O-deficient, Mn-doped monoclinic HfO2 (P21/c), 9.38% of cation sites holding Mn and 4.69% of O sites empty for charge neutrality (stress-free, one quasi-random Hf29Mn3O61 cell) was studied in r²SCAN+rVV10 (remark: not checked against measurements), where its pseudocubic short-axis length equals 5.117 angstrom, its intermediate edge length of the pseudocubic cell equals 5.132 angstrom and its longest edge of the pseudocubic cell equals 5.283 angstrom.

(Sc, Nb) co-doped monoclinic HfO2 (P21/c) with 6.25% Sc and 6.25% Nb on the cation sites (stress-free, one quasi-random Hf28Sc2Nb2O64 cell) was studied in r²SCAN+rVV10 (remark: not checked against measurements), where its pseudocubic short-axis length equals 5.078 angstrom, its intermediate edge length of the pseudocubic cell equals 5.174 angstrom and its longest edge of the pseudocubic cell equals 5.250 angstrom.

Within r²SCAN, tetragonal (P42/nmc) ZrO2 with N on 1.56% of the anion sites and F on 1.56% of the anion sites (stress-free, Zr32O62NF cell) (remark: not checked against measurements) is found to have a pseudocubic short-axis length of 5.098 angstrom, an intermediate edge length of the pseudocubic cell of 5.098 angstrom and a longest edge of the pseudocubic cell of 5.229 angstrom.

tetragonal (P42/nmc) ZrO2 with Ti on 6.25% of the cation sites (stress-free, one quasi-random Zr30Ti2O64 cell) was studied in LDA (remark: not checked against measurements), where its pseudocubic short-axis length equals 5.020 angstrom, its intermediate edge length of the pseudocubic cell equals 5.027 angstrom and its longest edge of the pseudocubic cell equals 5.104 angstrom.